DFT results

formula; space group; case; theory; result
La₄Ti₃O₁₂; R3̄; +2.25% (0001) biaxial strain; PBEsol; "energy relative to the unstrained cell 12.64 meV/atom; mean in-plane stress, positive in tension 7.310 GPa"
magnesium sesquicarbide; C2/m; +3% (100) biaxial strain; LDA; volume 10.8 Å³/atom